With vdW-DF3-opt1, we obtain for the monoclinic CdSbO2Cl (010) surface [P21/m] (10.0 Å thin film) an electron affinity of 3.67 eV.
Calculations on a (100) film of Ba2OHI (about 12 Å thick (on the ordered crystal's own axes), with Pb for the outermost Ba) with DFT-PBEsol yield a height between the outermost atoms of 9.620 Å and a distance from a replaced site to the nearest atom of the rest of the film of 2.228 Å.
With r2SCAN+SOC, we obtain for Nb_i^0 in trigonal NbW3S7Te [P3m1] (36 atoms per supercell) a density of states within about 0.4 eV of the Fermi level of 0.340 states/eV per atom.
With r2SCAN-L, we obtain for Mg_Ni in rhombohedral La2MnNiO6 (substituted fraction x = 1/4) a net spin moment of the cell of 18 μB and a largest spin moment on one atom of 2.853 μB.
Calculations on the (100) surface of Ti2Te3 [C2/m] (6.0 Å film) with DFT-HSE06 yield a calculated smallest direct gap of 0.485 eV.
Calculations on triclinic ordered Ta0.75Nb0.25Ir2 [P1] with DFT-PBEsol yield a volume of 15.1 Å³ per atom.
Calculations on hexagonal Zr2TiAl3 [P63/mmc] with DFT-HSE06 yield a density of states within about 0.4 eV of the Fermi level of 0.654 states/eV per atom.
With optB88-vdW, we obtain for N_O (next to 3 Ir) in rhombohedral TiIr3O8 [R-3] (substituted fraction x = 1/16) a density of states within about 0.4 eV of the Fermi level of 0.416 states/eV per atom.
With TM, we obtain for a sheet of monoclinic ZrVTe4 [P2/m] (1L nanosheet) (remark: doubtful) a density of states within about 0.2 eV of the Fermi level of 0.442 states/eV per atom and a spin polarisation near the Fermi level of 55.51 %.
With r2SCAN+SOC, we obtain for V_Sr^0 in orthorhombic SrInSn4 [Immm] (24 atoms per supercell) a density of states within about 0.4 eV of the Fermi level of 0.432 states/eV per atom.
With r2SCAN+SOC, we obtain for SrAuAg [Pnma] (remark: doubtful) a density of states within about 0.4 eV of the Fermi level of 0.355 states/eV per atom.
With DFT-PBEsol, we obtain for Ni_Pd in monoclinic Pd2Cu2Sn [C2/m] (substituted fraction x = 1/12) a density of states within about 0.4 eV of the Fermi level of 0.394 states/eV per atom.